a Si dangling bond (backed by three Si) with P in place of the Si near the interface of HfSiO4 on Si(001), 0.6 Å into the Si from interface 2, the lower (001) face of Si against HfSiO4; DFT-HSE06 (remark: one site in one model; not checked against measurements); passivation reaction energy (negative if exothermic) exchanging atoms with black P and Si (Fermi level at mid-gap of Si) -1.43 eV
SiO2 on Si(110), Si dangling bond (backed by three Si, a centre of the Pb family) with P in place of the Si near the interface, 0.8 Å into the Si from interface 2; HISS (remark: one site in one model; not checked against measurements); passivation reaction energy (negative if exothermic) exchanging atoms with black P and Si (Fermi level at mid-gap of Si) -1.53 eV